First-principles data

Calculations on In3GaP2Sb2 (R3m) ((0001)-plane biaxial strain: +3.6%) with SevenNet-0 (machine-learned potential) yield a lowest ω_opt(Γ) (< 0 if imaginary) of 32.41 cm⁻¹.
Calculations on ordered Mg0.5Cd0.5S (P4/mmm) with DFT (PBEsol) yield a lowest ω_opt(Γ) (< 0 if imaginary) of 76.71 cm⁻¹.
Calculations on fluorite-type PtAl2 (uniaxially strained by -3.6% along [001]) with HSE12s yield a lowest ω_opt(Γ) (< 0 if imaginary) of 239.0 cm⁻¹.
Calculations on Ga2Al2As3Sb (C2) ((001)-plane biaxial strain: -1%) with PET-OMAD-S+D3(BJ) (machine-learned potential) yield a lowest ω_opt(Γ) (< 0 if imaginary) of 65.69 cm⁻¹.
Calculations on InGa3P3Sb (P3m1) with SOGGA yield a lowest ω_opt(Γ) (< 0 if imaginary) of 40.47 cm⁻¹.
With MACE-MPA-0 (machine-learned potential), we obtain for CoNi2Ga (P4/mmm) (uniaxially strained by -1% along [001]) a lowest ω_opt(Γ) (< 0 if imaginary) of 149.2 cm⁻¹.
Calculations on SrRh2B2N (I4/mmm) (under 2.5 GPa) with HSE06 hybrid DFT yield a lowest ω_opt(Γ) (< 0 if imaginary) of 129.1 cm⁻¹.
With DFT (PBEsol), we obtain for Sc2AsO2 (I4/mmm) a lowest ω_opt(Γ) (< 0 if imaginary) of 59.96 cm⁻¹.
Calculations on Sr4N2ClI (R-3m) with DFT (PBEsol) yield a lowest ω_opt(Γ) (< 0 if imaginary) of 43.31 cm⁻¹, an average electronic part of the relative permittivity of 5.298, a lattice thermal conductivity (κ_xx + κ_yy + κ_zz)/3 at 300 K of 2.671 W/mK, a phonon thermal conductivity perpendicular to the c-axis at 300 K of 3.380 W/mK, a κ_L along the c axis at 300 K of 1.252 W/mK and an average κ_L at 300 K (isotopically pure) of 2.685 W/mK.
Calculations on RbRhS2 (R-3m) with SevenNet-0 (machine-learned potential) yield a lowest ω_opt(Γ) (< 0 if imaginary) of 72.44 cm⁻¹.
Calculations on ordered Mg0.2Zn0.8S (I-4) with DFT-LDA yield a lowest ω_opt(Γ) (< 0 if imaginary) of 91.89 cm⁻¹.
With CHGNet 0.3.0 (machine-learned potential), we obtain for Ni2AgZn (Fm-3m) (under 16 GPa) a lowest ω_opt(Γ) (< 0 if imaginary) of 143.7 cm⁻¹.